First-principles data

[DFT-PBE] ordered GaSe0.5S0.5 (space group Pmn2_1, #31): calculated E_gap = 1.32 eV
[optB88-vdW] InAl5P6 (space group Pmm2, #25), lattice parameters set to InAl5As6 values: average electron effective mass = 0.28 m0